{"compound": "bare (110) face of RuAl", "system": "Si atom (in C2H6Si; bonded to 2 C, and to 2 Ru of the surface) of reacted SiMe2Cl2 (split into C2H6Si (on Ru) and 2 × Cl (on Al and Ru)), adsorption density 1.00 nm⁻²", "method": "PBEsol ΔSCF on r2SCAN+rVV10 geometries", "remark": "its lab check passed, but had no case like this; other products may be lower", "Si 2p3/2 core-level binding energy (CLBE, Fermi-level reference, aligned to one measured peak) [eV]": 99.32}
{"compound": "single Sn atom on freestanding 1H-NbS₂ monolayer with an S divacancy formed by removing the top and bottom S atoms of one column", "system": "at its adsorption site", "method": "rev-vdW-DF2", "remark": "the same calculation in r2SCAN+rVV10 missed its lab check", "distance from the sheet's mid-plane [angstrom]": 2.70}
{"compound": "AlHMe2 adsorbed on amorphous Al2O3 with 7.2 OH per nm²", "system": "coverage 0.90 per nm², intact", "method": "rev-vdW-DF2//r2SCAN+rVV10", "remark": "not checked against measurements; one small patch, and a learned potential made the glass; counts from the monomer, though the vapour can be largely dimers; the surface is metastable, as it has a lower form; a bond of the surface opens", "adsorption energy, negative when adsorption is favourable [eV]": -1.83}
{"compound": "pair of neutral S and As atoms in vacuum", "system": "lowest state found, a positive value means As is the positive end of the dipole", "method": "scalar-relativistic r2SCAN", "dipole moment at a separation of 0.5 Å [D]": -2.61, "dipole moment at a separation of 0.6 Å [D]": -1.60, "dipole moment at a separation of 0.7 Å [D]": -0.08, "dipole moment at a separation of 0.8 Å [D]": -0.16, "dipole moment at a separation of 0.9 Å [D]": -0.32, "dipole moment at a separation of 1 Å [D]": -0.54}
{"compound": "the aqueous cleavage of the Si-Si bond of Si(OH)F-Si on an edge of a ten-atom cage cut from silicon and capped with H, as on a (100) face (a cluster model of silicon) by F⁻", "system": "3 further explicit waters, etchant at 1 mol/L, associative path", "method": "ωB97M-V/SMD//B3LYP-D4", "remark": "this method missed its lab check", "gas-phase ΔEel part of the activation Gibbs energy at 25 °C [kJ mol⁻¹]": 24.5, "continuum solvation term of the activation Gibbs energy ΔG‡ at 25 °C [kJ mol⁻¹]": 13.1, "zero-point component ΔE_ZPE of the Gibbs activation energy at 25 °C [kJ mol⁻¹]": -15.9, "thermal enthalpy contribution to ΔG‡ at 25 °C [kJ mol⁻¹]": -0.3, "contribution of the entropy of activation to ΔG‡ at 25 °C (−TΔS‡) [kJ mol⁻¹]": -0.9}
{"compound": "interstitial tungsten embedded within a suspended 2H-phase WSe₂ monolayer subjected to 2% equibiaxial tension", "method": "r2SCAN+rVV10", "favored charge state with the Fermi energy at the gap centre [e]": 0.00}
{"compound": "5-layer MoS₂ slab with the stacking sequence AbA-BaB-AcA-BaB-AbA", "system": "stacking order: bottom → top, anions: uppercase", "method": "DFT (LDA)", "remark": "not checked against measurements; the LDA lacks long-range dispersion", "binding energy per pair of adjacent layers [meV/Å^2]": 12.73}
{"compound": "EtSH adsorbed on TiN(111), with a full layer of O in the places of the next N", "system": "1.08 intact molecules per nm²", "method": "vdW-DF2", "remark": "not checked against measurements; the slab relaxes otherwise than in r2SCAN+rVV10; an idealized termination", "adsorption energy, negative when adsorption is favourable [eV]": -0.92}